The metal atom (of those within 4 Å) whose 1s level changes most at interstitial H (charge +1) in amorphous phase of In-Ga-Zn-O with 5:1:3 cation stoichiometry was studied in LAK on r²SCAN geometries (remark: such values missed their lab check, which had only other elements; a learned potential made the glass; some sites aren't minima in HSE06; some sites include a lasting rearrangement of the glass), where its average absolute ¹¹⁵In quadrupole coupling constant C_Q over 14 sites occupied by In equals 220 MHz, its min. absolute ¹¹⁵In QCC (C_Q, 14 In sites) equals 78 MHz, its ¹¹⁵In quadrupole coupling e²qQ/h (C_Q), largest magnitude among 14 sites occupied by In equals 355 MHz, its 1σ dispersion in the magnitude of C_Q (e²qQ/h) for ¹¹⁵In over 14 indium sites equals 77 MHz, its mean absolute ¹¹⁵In NQCC (C_Q) for the 9 sites with 5 O in the first coordination shell equals 259 MHz and its mean absolute ¹¹⁵In NQCC (C_Q) for the 5 sites with 6 O in the first coordination shell equals 148 MHz.